Al3YN4 (space group Cm), vanadium incorporated on the aluminum sublattice, ordered compound, not a random alloy, Wyckoff site 2a, 4 × N at d_avg = 1.95 Å by DD-RSH-CAM (remark: this method missed its lab check on levels) => zero-phonon line for electron capture in charge state +1 2.38 eV, Franck-Condon shift d_FC for capture of an electron by a center of charge +1 0.91 eV, mean energy of the phonons coupled to electron capture by a center of charge +1 89 meV, HR factor S, lower limit (e⁻ capture, charge state +1) 10.2, classical barrier for nonradiative electron capture in the +1 charge state 0.59 eV, luminescence band maximum for radiative capture of an electron by the defect with charge +1 1.47 eV
zeta-Nb2O5, cobalt interstitial defect by DD-RSH-CAM (remark: a lower state may be missing; this method missed its lab check on levels) => zero-phonon line for electron capture in charge state +3 2.79 eV, Franck-Condon shift d_FC for capture of an electron by a center of charge +3 1.01 eV, mean energy of the phonons coupled to electron capture by a center of charge +3 77 meV, HR factor S, lower limit (e⁻ capture, charge state +3) 13.2, classical barrier for nonradiative electron capture in the +3 charge state 0.78 eV, luminescence band maximum for radiative capture of an electron by the defect with charge +3 1.78 eV